Cs$_2$Ag$_2$TiTe$_4$ (P4$_2$/nnm) was studied in DFT (PBE), where its magnetic moment equals 0.00 μ_B/atom. Ca6Sn2Ge (P-62m) was studied in r2SCAN meta-GGA, where its formation energy from the elements equals -0.72 eV per atom. Within r2SCAN meta-GGA, RhPtGe (Pnma) is found to have a magnetic moment of 0.00 μ_B/atom. Within r2SCAN meta-GGA, Ru$_2$TaSn (I4/mmm) (remark: the magnetic order is undecided) is found to have a maximum magnetic moment on an individual atom of 0.58 μ_B, a saturation magnetisation μ_0M_s of 0.00 T, a Fermi-level spin polarization magnitude of 0.0 % and a lowest energy among non-FM spin configurations, referenced to FM of -3.2 meV per magnetic atom. Na$_3$LaBr$_6$ (R3) was studied in r2SCAN meta-GGA, where its calculated bandgap energy equals 4.46 eV. Within r2SCAN meta-GGA, CaRuP (P4/nmm) is found to have a K$_0$ of 42 GPa. Within r2SCAN meta-GGA, TlInSe$_2$ (I4/mcm) is found to have an ε$_∞$ (r2SCAN) of 8.84. Within r2SCAN meta-GGA, monoclinic K$_2$AgF$_4$ (bands: r2scan) is found to have a W (frontier d band) of 0.14 eV, a largest transfer integral within the frontier d-band manifold of 0.013 eV, a dimensionality of the network of ions linked by large transfer integrals of 2 and a variation in orbital energy among the frontier d orbitals of 0.00 eV. Within r2SCAN meta-GGA, Ti$_3$NiSi$_8$ (P4/mmm) is found to have a ρ of 3.84 g/cm3, a formation energy ΔE$_{cp}$ relative to the most competing phases of 137 meV/atom, an E$_{coh}$ per atom of 5.03 eV per atom and a D(E$_F$) of 0.47 per eV per atom. defect stannite HgIn$_2$Te$_4$ was studied in r²SCAN+rVV10, where its K$_0$ equals 30 GPa. Experimentally, it has a bulk modulus of 29.9 GPa (defect stannite, single crystal, 77 K, ultrasonic). Sr$_2$MnRuGe$_2$ (P4/nmm) was studied in r2SCAN meta-GGA, where its magnetic moment equals 0.00 μ_B/atom. Within r2SCAN meta-GGA, KCu$_2$ClF$_5$ (Cc) is found to have a formation energy from the elements of -1.89 eV per atom. LiBe$_2$ (Fd$\bar{3}$m) was studied in r2SCAN meta-GGA, where its shear modulus equals 70 GPa and its E equals 158 GPa. Within RPBE against the same mixture, BaBiAlS$_4$ (P2$_1$/c) (compare: mixture) is found to have a ΔE$_{RPBE}$ vs. competing-phase mixture of 26 meV/atom. Within r²SCAN+rVV10, Fr$_2$AgTaS$_4$ (C2) is found to have a formation energy from the elements of -1.22 eV per atom. Within r²SCAN+U, K$_2$VF$_5$ (P4/mmm) is found to have a V/N of 17.2 Å^3/atom. NiBe (Fd$\bar{3}$m) was studied in r2SCAN meta-GGA, where its calculated bandgap energy equals 0.00 eV. Within r2SCAN meta-GGA, wurtzite-derived ZnSiN$_2$ is found to have a magnetic moment of 0.00 μ_B/atom. Within DFT (PBE), CsYZnTe$_3$ (Cmcm) is found to have a magnetic moment of 0.00 μ_B/atom. CaPd$_3$As$_2$ (P6/mmm) was studied in r²SCAN+rVV10, where its magnetic moment equals 0.00 μ_B/atom. As$_2$S$_3$ (C2) was studied in HSE06 hybrid DFT, where its calculated direct gap E$_g$^dir equals 2.34 eV. Experimentally, As2S3 (phase not stated) has a smallest direct gap of 2.8 eV (single crystal, absorption). Within HSE06 hybrid DFT, Tl$_3$ScF$_6$ (P2$_1$/c) is found to have a calculated bandgap energy of 4.98 eV. Ni$_2$PdBe$_2$ (I4/mmm) was studied in a learned potential, on a structure that the potential relaxed and DFT didn't, where its volume after relaxation with a machine-learning interatomic potential instead of DFT equals 10.01 Å^3/atom, its MLFF formation energy E$_{form}$ of the MLFF-optimised structure without DFT re-optimisation equals -0.412 eV per atom and its machine-learned force field energy above the hull of competing phases (MLFF-optimised geometry, not optimised by DFT) equals 34 meV/atom. Within r²SCAN+D3, CaF$_2$·6H$_2$O (R$\bar{3}$) is found to have a V/N of 7.6 Å^3/atom. zincblende CaO was studied in r2SCAN meta-GGA, where its ρ equals 2.63 g/cm3 and its E$_{coh}$ per atom equals 5.43 eV per atom. When CaO (Fm-3m) is measured, the cohesive energy is 257 kcal/mol. When CaO (lime, cubic, Fm-3m) is measured, the density is 3.4 g/cm³. Within r2SCAN meta-GGA, TiNiAs (Pnma) is found to have a magnetic moment of 0.00 μ_B/atom. EuHg (Pm-3m) was studied in r2SCAN meta-GGA, where its calculated bandgap energy equals 0.00 eV. Li$_2$CdRe$_2$N$_6$ (R3) was studied in DFT (PBE), where its calculated direct gap E$_g$^dir equals 1.30 eV. Within r²SCAN+rVV10, Ta$_2$VFe$_3$Sb$_3$ (Imm2) is found to have a formation energy from the elements of -0.17 eV per atom. Within r²SCAN+rVV10, CdAu$_2$SiTe$_4$ (I222) is found to have a magnetic moment of 0.00 μ_B/atom. Cu$_2$HgSCl$_2$ (C2/m) was studied in r²SCAN+rVV10, where its V/N equals 20.9 Å^3/atom. Mn$_3$Cl$_8$ (R$\bar{3}$m) was studied in r²SCAN+rVV10, where its V/N equals 23.5 Å^3/atom.